formula & space group & case & theory & remark & result \\
\hline
wurtzite AlN & P63mc & Hf on Al's site next to O on N's site, charge +1, spin 1/2, about C1 symmetry, nucleus: Al with 4 N at 1.88 to 1.90 Å, 5.28 Å from the atom with the most spin & PBEsol on HSE06 geometries & - & ²⁷Al C_Q -1.80 MHz; local spin population from Voronoi analysis 0.011 electrons \\
O-deficient, Pr-doped monoclinic ZrO₂ (P21/c), 18.8% of cation sites holding Pr and 4.69% of O sites empty for charge neutrality & - & zero stress, one Zr₂₆Pr₆O₆₁ special quasirandom structure (SQS) & PBEsol & not checked against measurements & average high-frequency dielectric constant ε_∞ 5.09 \\
a single Zn adatom on Au(111) & - & - & transition-state theory on r²SCAN+rVV10 & this method missed its lab check on barriers; the prefactor is assumed, and may be tenfold off & exchange rate per path with a surface atom at 25 °C 720 s⁻¹; exchange rate per path with a surface atom at 100 °C 58000 s⁻¹; exchange rate per path with a surface atom at 250 °C 8.5e+06 s⁻¹; exchange rate per path with a surface atom at 400 °C 1.4e+08 s⁻¹ \\
a-GaZnO (Ga:Zn = 5:1) & - & random atom, in the absence of defects & LAK ΔSCF on r²SCAN geometries & not checked against measurements; a learned potential made the glass & Ga 2p ⟨ΔE_b⟩ over 16 sites (zero at the mean Ga binding energy of the film without defects) -0.07 eV; Ga 2p core-level binding energy shift relative to the Ga average in the defect-free film (minimum over 16 sites) -0.41 eV; Ga 2p core-level binding energy shift relative to the Ga average in the defect-free film (maximum over 16 sites) 0.41 eV; 1σ of the Ga 2p CLS (N = 16 sites) 0.24 eV; mean Ga 2p core-level binding-energy shift over the 6 sites bonded to 4 O (relative to the Ga mean in the defect-free film) -0.01 eV; mean Ga 2p core-level binding-energy shift over the 10 sites bonded to 5 O (relative to the Ga mean in the defect-free film) -0.11 eV \\
Langmuir–Hinshelwood step RhCl(PF₃)₂* + Al* → Rh(PF₃)₂* + AlCl* on the (111) surface of Rh precovered with 11.4 Al per nm² & - & lateral cell area: 1.57 nm² & optB88-vdW//rev-vdW-DF2 & the same calculation in rev-vdW-DF2 missed its lab check on clean surfaces' barriers; the surface itself rearranges; the layer rearranges into a lower form than its reference; an adsorbed state may be short-lived; it may split as it lands; the layer has a lower arrangement that the search missed; the layer rearranges into a higher form than its reference, and a lower one may exist; the search may have missed a lower arrangement of the layer; no saddle, as the path falls straight to the products & maximum energy along the proposed reaction path, relative to the separately adsorbed reactants 0.19 eV \\
polar orthorhombic (Pca21) Hf0.5Zr0.5O2 with N on 3.12% of the anion sites and compensating vacancies on 1.56% of the O sites & - & (111) film at -2% biaxial strain, one quasi-random Hf16Zr16O61N2 cell & r²SCAN+rVV10 & - & volume per cation site 32.92 Å3; average polar anion displacement relative to the fluorite structure 0.279 Å; average biaxial film stress σ_f (compressive negative) -7.8 GPa \\
SiO₂ on a 4H-SiC(11-20) substrate & - & Si atom (bonded to 2 O at 1.74 to 1.96 Å, 2 C at 1.93 to 1.99 Å and 1 Si at 2.38 Å; 1.7 Å from the defect's centre; 0.5 Å into the 4H-SiC from the interface) at a C vacancy (charge 0; 0.8 Å into the 4H-SiC from the interface) in a stack & r²SCAN ΔSCF on HSE06 geometries & atoms' shifts narrowly missed their lab check; one small model of the interface; atoms move off their sites; the frozen core made Si's shifts 12% too large in test molecules & Si 2p core-level shift relative to the same atom in the defect-free structure 0.42 eV \\
amorphous 1:4:1 indium-gallium-zinc oxide & - & O atom (bonded to 1 In and 3 Ga; 3.05 Å from the defect) at interstitial H (charge -1; as a hydroxyl; nearest metals Ga at 2.4 Å, Ga at 2.6 Å, Zn at 2.7 Å, Ga at 2.8 Å and In at 3.0 Å) & HSE06 on r²SCAN geometries & such values missed their lab check; a learned potential made the glass; it may ionize in a larger cell; metals trap two of the electrons, and in HSE06 such forms are almost never as stable as charge +1 & ¹⁷O C_Q 3.14 MHz \\
SiHCl₃(ads) → SiCl₃(ads) + H(ads) over EtCp-precovered (1.9 per nm²) Co/Si-terminated CoSi(100) & - & lateral cell area: 1.56 nm² & RPBE//rev-vdW-DF2 & any barrier to entering the layer is left out & E_TS relative to the gas-phase reactant 1.19 eV \\
HfO2 & Pca21 & Sc on Hf's site, charge 0, spin 1/2, about C1 symmetry, nucleus: Sc with 7 O at 2.11 to 2.31 Å, part of the defect, 2.16 Å from the atom with the most spin & PBEsol on HSE06 geometries & not checked against measurements; a lower, rearranged state exists; the electron may be partly the host's own & ⁴⁵Sc quadrupolar coupling constant C_Q 7.77 MHz \\
O vacancy near the interface of amorphous HfO₂ on monolayer WSe₂ & - & 4.6 Å from interface 1 in a-HfO₂, coordinated by 4 Hf & HSE06+D3(BJ) & one site in one model & net spin magnetic moment in charge state +1 1 μB; shortest Hf–Hf internuclear distance across the vacancy with defect charge q = +1 3.25 Å; largest local magnetic moment by Hirshfeld analysis, on Hf, charge state +1 0.24 μB \\
Mo substituting for Al at the Σ5 (310)[001] symmetric tilt grain boundary in L1_2-Al₃Sc & - & Al-site substitution at the loosest site, GB area per solute 1.06 nm² & r2SCAN & not checked against measurements & energy of the segregated solute minus that of the solute on a substitutional site in bulk Al₃Sc 0.23 eV \\